Simulation summary

A two-dimensional (2D) nanosheet of ordered W0.5Mo0.5Te2 in Pmn2_1, no. 31 (1 monolayer) was studied in DFT-LDA (remark: doubtful: it includes the strain energy of another functional's geometry), where its enthalpy of formation equals -0.15 eV/atom.